{"compound": "Al2SiS", "space_group": "I-42d, no. 122", "method": "r2SCAN shifted to the HSE06 gap", "computed blueshift of the absorption onset from the bandgap [eV]": 0.56, "direct optical absorption onset E_onset at 10 μm⁻¹ [eV]": 2.81, "α at 589 nm (direct transitions only) [per μm]": 0.00, "ideal PCE at 0.5 μm absorber thickness (direct transitions only) [%]": 11.6}